compound; space group; theory; remark; energy of mixing from GaN and AlN in the F-43m structure [meV/atom]
Al3GaN4; P-43m; PBE0; doubtful: it includes the strain energy of another functional's geometry; 0.136
CuAu-ordered AlGaN2; P-4m2; r2SCAN; doubtful: it includes the strain energy of another functional's geometry; -0.061
Al3Ga5N8; I-4m2; PET-MAD-S 1.6 (machine-learned potential); -; -0.883
AlGa3N4; P-43m; PBEsol; -; 1.204